Computed values

According to r2SCAN+SOC, a Bi atom occupying a Si lattice site (site 4 of 5) in Si₅C₇ (Pmm2) (1 in every 20 substituted) has a density of states within about 0.4 eV of the Fermi level of 0.137 states/eV per atom.
According to r2SCAN, the (110) facet of TiNb₂Mo₃ (P4/mmm) (slab thickness = 9.0 Å) has a work function of 4.52 eV.
According to HSE06, RbMnCl₃ (P4/mbm) (remark: not the ground state) has a calculated band gap of 3.59 eV.
According to PBEsol, the (101) surface of BaAlSiF (P4/nmm) (11.5 Å film) has a surface energy of 0.67 J/m2.
According to HLE17, a Cd atom occupying a Nb lattice site in α-NbPd₃ (11.1% Cd doping) has a density of states within about 0.4 eV of the Fermi level of 0.603 states/eV per atom.
At the PBEsol level, I substituting for S (next to 4 Hg) in Hg3ZnS2Se2 (Pmm2) (1 in 8) (remark: doubtful) shows a substitution energy of 0.16 eV.
According to r2SCAN+D3(BJ)-ATM, an Ag atom occupying a Mg lattice site (site 1 of 3) in Mg₃SeTe₂ (Cc) (1 in every 18 substituted) has a net spin moment of the cell of 1 μB and a largest spin moment on one atom of 0.231 μB.
According to LDA, NbNi₂Te₂Se (P2₁/m) has a density of states within about 0.4 eV of the Fermi level of 0.585 states/eV per atom.
At the vdW-DF2 level, a neutral Pd antisite on the Y site in Y₃PdAl₅ (P31m) (27-atom simulation cell, with respect to the elemental phases) (remark: doubtful: it includes the strain energy of another functional's geometry) shows a formation energy of 0.99 eV.
At the PET-OMat-S (machine-learned potential) level, the neutral Al vacancy (site 5 of 6) in GaAl₆As₆Sb (R3m) (42-atom simulation cell, with respect to the elemental phases) shows a formation energy of 3.55 eV.
At the OFR2 level, a neutral Sn vacancy in Ti4InSnC2 (P-6m2) (32-atom cell, from the pure elements) (remark: doubtful: it includes the strain energy of another functional's geometry) shows a formation energy of 1.91 eV.
At the HSE06 level, LiNbRhIn (F4̄3m) shows a calculated band gap of 1.10 eV.
At the r2SCAN level, the (112̄0) facet of Co₂Cu₅ (R3̄m) (slab thickness = 6.2 Å) shows a work function of 4.41 eV.
According to HSE03, Sr2ScNbO6 (P21/c) has a calculated smallest direct gap of 4.402 eV.
According to PBEsol, Li3WO3F3 (R3) (remark: doubtful) has a mean electron effective mass of 5.26 m_e.
According to r2SCAN, a Ge atom occupying an Al lattice site in YScPt₄Al₂ (P6̄m2) (1 in every 8 substituted) has a density of states within about 0.4 eV of the Fermi level of 0.470 states/eV per atom.